r2SCAN molecular dynamics run on rearranged form of amorphous HfO2 with F, then modified (O replaced by 2 F: 2.5 per nm²), recoil ejection of HfF4 from the surface, kick along the outward normal to the group HfF4 as a whole with ligands that it shared with its neighbours, which has 1 Hf-F, 1 Hf-O and 3 F-Hf bonds to the surface and whose Hf lies 1.86 Å below the highest atom, 1.19 nm² cell at 0 K, one trajectory after a recoil of 9.157 eV (remark: may be off, as the trajectory didn't conserve energy well; a learned potential made the glass) finished: largest slab-atom displacement at the moment the ejected HfF4 comes clear = 2.53 Å
r2SCAN molecular dynamics run on (111) surface of aluminum, initially bare, with 3.6 bromine atoms added per square nanometer, recoil ejection of AlBr from the surface, 2.862 eV center-of-mass recoil of AlBr along the outward normal, with its Al atom 2.35 Å below the highest atom and 6 Al-Al bonds to the substrate, cell area 0.83 nm², T = 0 K, one trajectory finished: largest slab-atom displacement at the moment the ejected AlBr comes clear = 0.28 Å